First-principles data

Ti6O (space group P-31m, no. 162), [11-20] axis strained uniaxially by -2%
functional: DFT-r2SCAN
remark: without LO-TO splitting
maximum zone-center phonon frequency (no LO-TO splitting): 521 1/cm

L12 TiPd3 (space group Pm-3m, no. 221), biaxial ε_∥ = +1%, (001) plane
functional: MEAM (force field)
remark: without LO-TO splitting
maximum zone-center phonon frequency (no LO-TO splitting): 259 1/cm

Al2PAs (space group R-3m, no. 166)
functional: PET-OMat-S (machine-learned potential)
remark: without LO-TO splitting
maximum zone-center phonon frequency (no LO-TO splitting): 333 1/cm

β-CoAl
functional: HISS
remark: without LO-TO splitting
maximum zone-center phonon frequency (no LO-TO splitting): 353 1/cm